Calculated properties

monolayer Bi2Te3 on TiN(100)
functional: r²SCAN+rVV10 with HSE06 band edges
remark: this method failed a lab check: a barrier's change between two contacts, against spectra
n-SBH: -1.112 eV
p-SBH: 1.55 eV

tantalum diantimonide (20-1) on top of zinc monoarsenide (001)
functional: r²SCAN+rVV10 with HSE06 band edges
remark: this method failed a lab check: a barrier's change between two metals on one substrate
n-SBH: 0.70 eV
p-SBH: 0.20 eV

ML bismuth oxybromide in contact with zirconium carbide (100)
functional: r²SCAN+rVV10 with HSE06 band edges
remark: this method failed a lab check: a barrier's change between two contacts, against spectra
n-SBH: -0.557 eV

antimony (0001) coating on silica (001) (α-cristobalite type)
functional: r²SCAN+rVV10 with HSE06 band edges
n-SBH: 2.35 eV

titanium diselenide (0001) on top of Sb₂TeSe₂ (0001)
functional: r²SCAN+rVV10 with HSE06 band edges
remark: this method failed a lab check: a barrier's change between two metals on one substrate
n-SBH: 0.21 eV
p-SBH: 0.13 eV

Pm-3m HfRu(110) on P21/m Bi2In4S9(001)
functional: r²SCAN+rVV10 with HSE06 band edges
remark: this method failed a lab check: a barrier's change between two metals on one substrate
n-SBH: 0.23 eV

platinum (111) coating on lithium niobate-structured lithium tantalate (11−20)
functional: r²SCAN+rVV10 with HSE06 band edges
n-SBH: 2.04 eV

monolayer BiOI on Sc(0001)
functional: r²SCAN+rVV10 with HSE06 band edges
remark: this method failed a lab check: a barrier's change between two contacts, against spectra
n-SBH: -0.842 eV

P-62m Pd2Si(10-10) on I41/amd CaCrO4(100)
functional: r²SCAN+rVV10 with HSE06 band edges
remark: this method failed a lab check: a barrier's change between two metals on one substrate
n-SBH: 0.27 eV
p-SBH: 3.29 eV

Al on AlGaN2(10-10)
functional: r²SCAN with HSE06 band edges
remark: this method failed its lab check
n-SBH: 1.39 eV
p-SBH: 2.79 eV

Pa-3 CuS2(100) on I4mm Pb2ZrTiO6(110) [perovskite (100)]
functional: r²SCAN+rVV10 with HSE06 band edges
remark: this method failed a lab check: a barrier's change between two metals on one substrate
n-SBH: 2.77 eV

amorphous Al₀.₈Nb₀.₂O₁.₇ on a 4H-SiC substrate
functional: r²SCAN with hybrid band edges
remark: a learned potential made the glass; this method failed a lab check: barrier for electrons
electron barrier from 4H-SiC into Al₀.₈Nb₀.₂O₁.₇: 0.542 eV

ML bismuth oxyiodide in contact with indium (001)
functional: r²SCAN+rVV10 with HSE06 band edges
remark: this method failed a lab check: a barrier's change between two contacts, against spectra
n-SBH: -0.533 eV

amorphous Ba0.8La0.2O1.1 on Si
functional: r²SCAN with hybrid band edges
remark: a learned potential made the glass; this method failed its lab check
electron barrier from Si into Ba₀.₈La₀.₂O₁.₁: 1.296 eV

P4/mmm TiAl(110) on I4mm Pb2ZrTiO6(110) [perovskite (100)]
functional: r²SCAN+rVV10 with HSE06 band edges
remark: this method failed a lab check: a barrier's change between two metals on one substrate
n-SBH: -0.09 eV
p-SBH: 3.20 eV

ErAu/AlGaAs₂ (110) metal-semiconductor junction
functional: r²SCAN with HSE06 band edges
remark: this method failed its lab check; 4f levels left out
n-SBH: 0.57 eV
p-SBH: 1.16 eV

yttrium monosilicide (010) on top of Bi₂Se₃O₁₀ (110)
functional: r²SCAN+rVV10 with HSE06 band edges
remark: this method failed a lab check: a barrier's change between two metals on one substrate
n-SBH: 0.73 eV

amorphous Nb0.7Mg0.3O2.05 on monolayer MoS2
functional: r²SCAN with hybrid band edges
remark: a learned potential made the glass; this method failed its lab check
electron barrier from MoS₂ into Nb₀.₇Mg₀.₃O₂.₀₅: 0.916 eV
hole barrier from MoS₂ into Nb₀.₇Mg₀.₃O₂.₀₅: 2.039 eV

amorphous Sr₀.₉Tb₀.₁O₁.₀₅ on a gallium nitride substrate
functional: r²SCAN with hybrid band edges
remark: a learned potential made the glass; this method failed a lab check: barrier for electrons; 4f levels left out
electron barrier from GaN into Sr₀.₉Tb₀.₁O₁.₀₅: 1.541 eV

Co₂AlSi₂ (01-11) on top of GST124 (0001)
functional: r²SCAN+rVV10 with HSE06 band edges
remark: this method failed a lab check: a barrier's change between two metals on one substrate
n-SBH: 0.06 eV
p-SBH: 0.07 eV

ytterbium/c-BN (110) metal-semiconductor junction
functional: r²SCAN with HSE06 band edges
remark: this method failed its lab check
n-SBH: 2.22 eV
p-SBH: 3.56 eV

amorphous Ti0.7Ba0.3O1.7 on 4H-SiC
functional: r²SCAN with hybrid band edges
remark: a learned potential made the glass; this method failed a lab check: barrier for electrons
electron barrier from 4H-SiC into Ti₀.₇Ba₀.₃O₁.₇: 0.011 eV

ruthenium/Ga₂AsSb (110) metal-semiconductor junction
functional: r²SCAN with HSE06 band edges
remark: this method failed a lab check: a barrier's change between two contacts on one III–V crystal; this method failed a lab check: a barrier's change between two nitrides or other such compounds on Si or Ge
n-SBH: -0.04 eV

Fm-3m ZrN(100) on I23 Bi12GeO20(100)
functional: r²SCAN+rVV10 with HSE06 band edges
remark: this method failed a lab check: a barrier's change between two metals on one substrate
n-SBH: 0.07 eV

ML bismuth telluride in contact with palladium (100)
functional: r²SCAN+rVV10 with HSE06 band edges
remark: the sheet didn't stay whole; this method failed a lab check: a barrier's change between two contacts, against spectra
n-SBH: -0.557 eV
p-SBH: 0.995 eV

ML bismuth telluride in contact with yttrium (0001)
functional: r²SCAN+rVV10 with HSE06 band edges
remark: the sheet didn't stay whole; this method failed a lab check: a barrier's change between two contacts, against spectra
n-SBH: -0.739 eV
p-SBH: 1.177 eV

SrAg₅ (11-21) on top of trigonal silica (10-10)
functional: r²SCAN+rVV10 with HSE06 band edges
remark: this method failed a lab check: a barrier's change between two metals on one substrate
n-SBH: 3.01 eV
p-SBH: 4.86 eV

ML lead iodide in contact with tin (101)
functional: r²SCAN+rVV10 with HSE06 band edges
remark: this method failed a lab check: a barrier's change between two contacts, against spectra
n-SBH: -0.21 eV

nickel antimonide/InAlAs₂ (001) metal-semiconductor junction
functional: r²SCAN with HSE06 band edges
remark: this method failed a lab check: a barrier's change between two contacts on one III–V crystal; this method failed a lab check: a barrier's change between two nitrides or other such compounds on Si or Ge
n-SBH: 0.57 eV
p-SBH: 0.79 eV

amorphous Sc0.7Ca0.3O1.35 on Si
functional: r²SCAN with hybrid band edges
remark: a learned potential made the glass; this method failed its lab check
electron barrier from Si into Sc₀.₇Ca₀.₃O₁.₃₅: 1.978 eV

tin (100) coating on orthorhombic perovskite-structured yttrium orthoaluminate (010)
functional: r²SCAN+rVV10 with HSE06 band edges
n-SBH: 3.20 eV

Fm-3m ZrC(100) on Fd-3m ZnAl2S4(100)
functional: r²SCAN+rVV10 with HSE06 band edges
remark: this method failed a lab check: a barrier's change between two metals on one substrate
n-SBH: 1.26 eV
p-SBH: 2.15 eV